| Compound | Space group | Functional | Result |
|---|---|---|---|
| Sr2Pd4ZnAs3 | P-4m2 | r²SCAN | average Bader volume of Sr 18.1 Å³; average Bader volume of Pd 20.5 Å³; average Bader volume of Zn 15.1 Å³; average Bader volume of As 21.2 Å³ |
| low-cristobalite gallium orthophosphate | - | r²SCAN | m_e* (DOS) 0.53 m0; N_C (300 K) 9.6e+18 per cm³; energy separation between the two lowest conduction bands 2.45 eV; valence-band hole effective mass 6.1 m0; effective hole mass for density of states calculations 7.0 m0; VB effective density of states at 300 K 4.7e+20 per cm³ |